AM05 gives Mn5Si (Cmmm, #65) (under 8 GPa) a net magnetic moment μ of 0.5 μB per atom.
hybrid DFT (HSE06) gives Lu2HfIr3Co3In3 (Imm2) (remark: not the ground state) a net magnetic moment μ of 0.2 μB per atom.
DFT (PBEsol) predicts that HfCo2Cu (P4/mmm, #123) (keeping the HfRh2Cu lattice) has a net magnetic moment μ of 0.2 μB per atom.
DFT (r2SCAN) predicts that NbVFe (Imma, #74) (under biaxial strain of +2.4% in the (010) plane) (remark: doubtful) has a net magnetic moment μ of 0.5 μB per atom.